When a molybdenum interstitial (Mo_i) in m-hafnium oxide (charge -1, spin 1/2, about C1 symmetry) is calculated with r2SCAN on HSE06 geometries, the N↑ − N↓ summed over all Hf atoms is -0.05 electrons, the N↑ − N↓ summed over all Mo atoms is 0.86 electrons and the N↑ − N↓ summed over all O atoms is 0.19 electrons.